Computed values

r²SCAN with HSE06 band edges run on triclinic sodium metaphosphate [P-1], Va_O, site 2i at 0.13 0.73 0.51, in the growth that favours it most (remark: further charges may be stable) finished: formation energy E_f of the defect with charge +2 for a Fermi level at the top of the valence band = -4.15 eV, formation energy E_f of the defect with charge +1 for a Fermi level at the top of the valence band = -0.88 eV, formation energy E_f of the defect with charge 0 for a Fermi level at the top of the valence band = 1.09 eV
hybrid DFT (HSE06) run on LiNbO3-type zinc metastannate [R3c], (0001) slab, outermost layer a half layer of Sn, subsurface Zn, from the bulk band edges finished: valence band maximum below the vacuum level = 7.4 eV
r²SCAN with HSE06 band edges run on rhombohedral SrAl2Sb2O7 [R32], Sb_Al (remark: further charges may be stable) finished: (2+/1+) charge transition level above the VBM = 0.99 eV, (2+/1+) charge transition level below the CBM = 3.38 eV, (1+/0) charge transition level above the VBM = 1.44 eV, (1+/0) charge transition level below the CBM = 2.93 eV
r²SCAN with HSE06 band edges run on tetragonal lanthanum oxytelluride [I4/mmm], O_i, in the growth that favours it most (remark: further charges may be stable) finished: formation energy E_f of the defect with charge 0 for a Fermi level at the top of the valence band = 1.01 eV, formation energy E_f of the defect with charge -2 for a Fermi level at the top of the valence band = 3.49 eV
DFT (r2SCAN) run on tetragonal tetrapalladium sulfide [P-42_1c], dilute limit of Mn doping (remark: it replaces Pd) finished: solution enthalpy at the solid solubility limit = 0.59 eV, solute relaxation volume = 1.2 Å³ per solute atom, solute magnetic moment = 4.1 μ_B
r²SCAN+rVV10 with HSE06 band edges run on triclinic ScPSe3S [P-1], F_Se, site 2i at 0.12 0.54 0.79 finished: (1+/0) charge transition level above the VBM = 1.02 eV, (1+/0) charge transition level below the CBM = 0.98 eV, (0/1-) charge transition level above the VBM = 1.12 eV, (0/1-) charge transition level below the CBM = 0.88 eV
DFT (r2SCAN) run on EuCuO2 [R-3m] finished: NN Cu–O separation = 1.79 Å, NN Eu–O separation = 2.35 Å
DFT (r2SCAN) run on rhombohedral Ti8CN4 [R-3m], (10-11) slab, outermost layer 2 N, subsurface 4 Ti and, on the other side, outermost layer 4 Ti, subsurface CN2 finished: average surface formation energy = 2.99 J/m^2, directionally averaged mean tensile surface stress f = 0.0 N/m
DFT (r2SCAN) run on Cs2NaC6N9 [P63/m], (11-20) surface, ending in N over N, 4 C (out of C4N4), 4 N (out of C4N4) and N finished: surface energy γ = 0.2 J/m^2
hybrid DFT (HSE06) run on orthorhombic C8H6CdCl2N4 [Cmcm] finished: calculated band gap of the monolayer = 1.92 eV
r²SCAN+rVV10 run on tetragonal Cd4TeSeS2 [I-42m], (102) slab, outermost layer Cd, subsurface Cd2TeSeS2, from the bulk band edges finished: E_vac − E_CBM = 4.8 eV
PBE0 run on α-Al2O3 [R-3c], Ga on Al's site next to interstitial O (remark: some electrons of Ga_Al–O_i(-4) may be the host's own; Ga_Al–O_i(-4) may not be converged; some electrons of Ga_Al(-2) may be the host's own) finished: complex binding energy for Ga_Al^2- + O_i^2- -> (Ga_Al-O_i)^4- (positive if bound) = 0.05 eV
r²SCAN with HSE06 band edges run on HP-clinoenstatite magnesium metasilicate, Co_Mg, site 4e at 0 0.1 0.25 finished: PL band width W(300 K) for hole capture by the -1 state = 0.73 eV
r²SCAN with HSE06 band edges run on brookite titanium dioxide, F_O, site 8c at 0.18 0.51 0.35, in the growth that favours it most (remark: further charges may be stable) finished: energy of defect formation with the Fermi level at the gap centre = -1.47 eV
DFT (r2SCAN) run on hexagonal zirconium tin silicide Zr5Sn3Si [P6_3/mcm], (10-10) slab, outermost layer Sn, subsurface Zr finished: vacuum work function = 4.3 eV
hybrid DFT (HSE06) run on CoCrF5 [Immm], (010) surface, ending in F over CoCrF3, from the bulk band edges finished: valence band maximum below the vacuum level = 8.1 eV